First-principles data

- GaInSb2 (space group P3m1, #156), (11-20) surface plane, 9.1 Å slab: PBE ⟨dNN⟩ 2.722 angstrom, film thickness measured between the outermost atomic centers 7.616 angstrom, shortest interatomic distance 2.653 angstrom
- PdTe2 (space group P-3m1), (10-10) surface, 7.0 Å film: PBEsol ⟨dNN⟩ 2.628 angstrom, film thickness measured between the outermost atomic centers 5.427 angstrom, shortest interatomic distance 2.624 angstrom
- In2SeTe (space group R3m, #160), 2D sheet, 2 monolayers: PBE+D3(BJ) ⟨dNN⟩ 2.753 angstrom, distance between the outermost atomic planes 13.96 angstrom, average layer spacing d_avg 8.480 angstrom
- β-tin (space group I41/amd, #141), (101) surface plane, 14.2 Å slab: PBE ⟨dNN⟩ 2.992 angstrom, film thickness measured between the outermost atomic centers 10.90 angstrom, shortest interatomic distance 2.986 angstrom